Calculated properties

Ca7GeN2Sn2 (space group Cmmm), Mössbauer hyperfine parameters of 119Sn / r2SCAN meta-GGA / δ(Sn) relative to CaSnO3 or SnO2: 2.01 mm/s / ΔEQ(Sn): 2.26 mm/s / main component Vzz of the EFG tensor at Sn: -26.7 ×10²¹ V/m² / EFG asymmetry parameter η at the Sn site: 0.37
SrPd4Sn2 (space group I4/mcm), 119Sn Mössbauer spectrum / r2SCAN meta-GGA / δ(Sn) relative to CaSnO3 or SnO2: 1.63 mm/s / ΔEQ(Sn): -0.80 mm/s / main component Vzz of the EFG tensor at Sn: 8.66 ×10²¹ V/m² / EFG asymmetry parameter η at the Sn site: 0.88
AlSn3Zr5 (space group P6_3/mcm), Mössbauer hyperfine parameters of 119Sn / r2SCAN meta-GGA / δ(Sn) relative to CaSnO3 or SnO2: 1.69 mm/s / ΔEQ(Sn): 0.79 mm/s / main component Vzz of the EFG tensor at Sn: -9.17 ×10²¹ V/m² / EFG asymmetry parameter η at the Sn site: 0.52
Ir4La2Sb3Sn (space group P-4m2), Mössbauer hyperfine parameters of 119Sn / r2SCAN meta-GGA / δ(Sn) relative to CaSnO3 or SnO2: 1.53 mm/s / ΔEQ(Sn): 0.88 mm/s / main component Vzz of the EFG tensor at Sn: -10.6 ×10²¹ V/m² / EFG asymmetry parameter η at the Sn site: 0.00
Ag3Al4SnSr2 (space group P-4m2), Mössbauer hyperfine parameters of 119Sn / r2SCAN meta-GGA / δ(Sn) relative to CaSnO3 or SnO2: 1.90 mm/s / ΔEQ(Sn): 0.85 mm/s / main component Vzz of the EFG tensor at Sn: -10.2 ×10²¹ V/m² / EFG asymmetry parameter η at the Sn site: 0.00
Cl6CsSn2Tl (space group C2/c), Mössbauer hyperfine parameters of 119Sn / r2SCAN+rVV10 / δ(Sn) relative to CaSnO3 or SnO2: 3.45 mm/s / ΔEQ(Sn): 1.46 mm/s / main component Vzz of the EFG tensor at Sn: -17.5 ×10²¹ V/m² / EFG asymmetry parameter η at the Sn site: 0.14
Se8SnTi4 (space group R-3m), Mössbauer hyperfine parameters of 119Sn / r2SCAN meta-GGA / δ(Sn) relative to CaSnO3 or SnO2: 3.69 mm/s / ΔEQ(Sn): 0.27 mm/s / main component Vzz of the EFG tensor at Sn: -3.27 ×10²¹ V/m² / EFG asymmetry parameter η at the Sn site: 0.00
SSn (space group Cmc2_1), Mössbauer hyperfine parameters of 119Sn / r2SCAN+rVV10 / δ(Sn) relative to CaSnO3 or SnO2: 3.26 mm/s / ΔEQ(Sn): 1.23 mm/s / main component Vzz of the EFG tensor at Sn: -14.9 ×10²¹ V/m² / EFG asymmetry parameter η at the Sn site: 0.06
CoSSn (space group P2_1/c), Mössbauer hyperfine parameters of 119Sn / r2SCAN meta-GGA / δ(Sn) relative to CaSnO3 or SnO2: 2.23 mm/s / ΔEQ(Sn): -1.72 mm/s / main component Vzz of the EFG tensor at Sn: 19.5 ×10²¹ V/m² / EFG asymmetry parameter η at the Sn site: 0.64
Ga4Sn (space group I4/mmm), Mössbauer hyperfine parameters of 119Sn / r2SCAN meta-GGA / δ(Sn) relative to CaSnO3 or SnO2: 3.23 mm/s / ΔEQ(Sn): 0.17 mm/s / main component Vzz of the EFG tensor at Sn: -2.08 ×10²¹ V/m² / EFG asymmetry parameter η at the Sn site: 0.00
Ba3SnSb2O9 (space group P-3m1), 119Sn Mössbauer spectrum / r2SCAN meta-GGA / δ(Sn) relative to CaSnO3 or SnO2: 0.69 mm/s / ΔEQ(Sn): -0.09 mm/s / main component Vzz of the EFG tensor at Sn: 1.07 ×10²¹ V/m² / EFG asymmetry parameter η at the Sn site: 0.00
Au6Ba2Sn3 (space group P-62m), Mössbauer hyperfine parameters of 119Sn / r2SCAN meta-GGA / δ(Sn) relative to CaSnO3 or SnO2: 1.89 mm/s / ΔEQ(Sn): 0.48 mm/s / main component Vzz of the EFG tensor at Sn: -5.39 ×10²¹ V/m² / EFG asymmetry parameter η at the Sn site: 0.67